hybrid DFT (HSE06) gives 4H-GeC (P63mc) (-4.5% uniaxial strain along [0001]) a mean electron effective mass of 0.32 electron masses.
AM05 gives BiY3O6 (R-3, rhombohedral) a mean electron effective mass of 2.70 electron masses.
mTASK gives NaAs3O4Br2 (Amm2) a mean electron effective mass of 0.51 electron masses.
HSE06+D3 predicts that RhTeCl (C2/m, monoclinic) (applied [001]–[010] shear of +1.2%) (remark: doubtful) has a mean electron effective mass of 0.46 electron masses.
hybrid DFT (HSE06) gives CdAg2SiS2Se2 (C2, monoclinic) (+0.8% [010] uniaxial strain) a mean electron effective mass of 0.18 electron masses.
DFT (PBEsol) predicts that SrSn2NiF8 (P2/m) has a mean electron effective mass of 1.18 electron masses.
LMBJ predicts that AlInSi2Te6 (P312) has a mean electron effective mass of 0.33 electron masses.
hybrid DFT (HSE06) gives A-type Y2O3 (P-3m1) (-2.4% uniaxial strain along [1-100]) a mean electron effective mass of 0.76 electron masses.
HSE06+D3 gives AsH4Br (P4/nmm, tetragonal) (keeping the PH4Br lattice) a mean electron effective mass of 0.50 electron masses.
r2SCAN+rVV10 predicts that C26H18N4Ni (Cmc2_1, orthorhombic) (remark: doubtful) has a mean electron effective mass of 2.10 electron masses.
DFT (PBEsol) predicts that ordered GaAs0.5P0.5 (Pmc2_1, orthorhombic) has a mean electron effective mass of 0.15 electron masses.
DFT (PBEsol) predicts that Cd2Cu2Ba2Te5 (P1, triclinic) (P1 atomic arrangement with 59% mixed pairs) has a mean electron effective mass of 0.36 electron masses.
GLLB-SC gives CsSrBi (P4/nmm) (at 3 GPa) a mean electron effective mass of 0.21 electron masses.
HSEsol predicts that YOH (F-43m) (on the lattice of LaOH) has a mean electron effective mass of 0.63 electron masses.
WC predicts that Li2GeTe3 (P1, triclinic) has a mean electron effective mass of 0.50 electron masses.
DFT (r2SCAN) predicts that ordered AlP0.2Sb0.8 (I-4, tetragonal) (at a pressure of 1.5 GPa) (remark: doubtful) has a mean electron effective mass of 0.33 electron masses.
GLLB-SC predicts that anti-Ruddlesden–Popper Bi2Ca4O has a mean electron effective mass of 0.26 electron masses.
rVV10 predicts that CH3Cl (P2_1/c, monoclinic) (at a pressure of 4 GPa) has a mean electron effective mass of 1.32 electron masses.
hybrid DFT (HSE06) gives Sc4Ba3O9 (R-3, rhombohedral) a mean electron effective mass of 2.10 electron masses.
DFT (PBEsol) predicts that AlNaSe2 (I-42d, tetragonal) (-0.8% [110] uniaxial strain) has a mean electron effective mass of 0.22 electron masses.
DFT (r2SCAN) predicts that NbScMg2O6 (Fm-3m, cubic) has a mean electron effective mass of 0.32 electron masses.
r2SCAN+D3(BJ)-ATM predicts that C9H7N5 (P-1, triclinic) (at a pressure of 4.5 GPa) has a mean electron effective mass of 2.61 electron masses.
DFT (PBEsol) gives ordered Rb1.5KLi0.5Bi (R-3m, rhombohedral) (remark: doubtful: the gap is so narrow that the bands may be inverted) a mean electron effective mass of 0.07 electron masses.
r2SCAN+D3(BJ) predicts that C18H15NO2 (P2_1, monoclinic) (at a pressure of 1.5 GPa) has a mean electron effective mass of 2.08 electron masses.
PBEsol+U predicts that ZnCaO2 (Pmmn, orthorhombic) has a mean electron effective mass of 0.30 electron masses.
DFT (PBEsol) predicts that CaWO4 (I41/a) (+3% biaxial strain in the (100) plane, other dimensions held) has a mean electron effective mass of 2.98 electron masses.
DFT (r2SCAN) gives ordered Cd0.2Hg0.2Zn0.6Se (Imm2, orthorhombic) ((001) plane strained biaxially by +3%, remaining dimensions unchanged) a mean electron effective mass of 0.08 electron masses.
DFT (r2SCAN) gives Pb2MgZnSe4 (Pm) a mean electron effective mass of 0.55 electron masses.
rev-vdW-DF2 predicts that C6H12N2PdS4 (P-1) (at 6 GPa) (remark: doubtful) has a mean electron effective mass of 1.95 electron masses.
DFT (r2SCAN) predicts that BaSiP2O8 (C2/m, monoclinic) ((001) in-plane biaxial strain of -1.6%) has a mean electron effective mass of 0.55 electron masses.
HSEsol predicts that CSe2 (Pa-3, cubic) (at a pressure of 1 GPa) has a mean electron effective mass of 1.39 electron masses.
hybrid DFT (HSE06) predicts that CdTl2GeS4 (I-42m, tetragonal) has a mean electron effective mass of 0.40 electron masses.